MgPbP2 (I-42d) | PET-OMat-S+D3(BJ) (machine-learned potential) | elastic constant C44: 28.83 GPa | highest zone-centre vibration of the computed cell: 364.4 cm⁻¹ | Poisson's ratio (Hill average): 0.334 | longitudinal speed of sound in a polycrystal: 4.085 km/s | transverse speed of sound in a polycrystal: 2.039 km/s | elastic Debye temperature: 229.7 K